DFT results

HfTiVSe₆ in Cm by r2SCAN+SOC => D(E) averaged from about 0.2 eV below to about 0.2 eV above EF 0.386 states/eV per atom, maximum local spin moment 1.482 μ_B, largest absolute orbital contribution to an atom's magnetic moment 0.019 μ_B
Sn₂Ge₃SeTe₄(112̄0) in R3m, 6.5 Å slab by HSE (remark: doubtful: the cell's symmetry or starting geometry may have kept it from a lower structure) => computed bandgap 0.94 eV
Fe₅Pt in R3̄m by EAM (force field) (remark: not the ground state) => average volume per atom 14.6 Å^3/atom
MgLaSn₂ in I4̄2m, point defect Y(La) (12-fold site), sublattice concentration 1/8 by SevenNet-l3i5 (machine-learned potential) => energy of substitution 0.25 eV
CaMgGe(100) in P4/nmm, 13.1 Å slab by HSE => surface energy σ 0.92 J/m^2
CaRu₂As₂(100) in I4/mmm, 8.3 Å slab by WC => D(E) averaged from about 0.2 eV below to about 0.2 eV above EF 0.592 states/eV per atom
BaNiO₂, thin film exposing the (100) face, roughly 14 Å in thickness, outermost O sites occupied by Se by GGA-PBEsol => D(E) averaged from about 0.2 eV below to about 0.2 eV above EF 0.295 states/eV per atom, degree of spin polarisation around EF 11.76 %, maximum local spin moment 0.187 μ_B
Sr₂AsCl(101̄0) in R3̄m, 7.7 Å slab by r²SCAN => computed bandgap 0.00 eV